According to DFT (r2SCAN), the recoil ejection of H from the surface of hydroxylated anatase TiO2(001), with 4.7 terminal OH per nm² (kick along the outward normal to the H atom, which has 1 H-O bond to the surface and is outermost, 1.28 nm² cell at 0 K) has a pre-kick H-O surface-attachment bond length of 0.97 Å, a net Bader charge of the kicked hydrogen atom prior to recoil of 0.64 e and an avg. Bader charge (bonded O neighbors, pre-kick) of -1.18 e.